Computed values

crystal; space group; system; functional; remark; relative enthalpy ΔH vs. the Cmmm polymorph [meV/atom]
orthorhombic V2S5; Pmmn, orthorhombic; under 1.5 GPa; r2SCAN meta-GGA; doubtful: it includes the strain energy of another functional's geometry; -78.92
tetragonal InNbO4; I41md, tetragonal; under 15 GPa; GGA-PBE; doubtful: it includes the strain energy of another functional's geometry; 20.60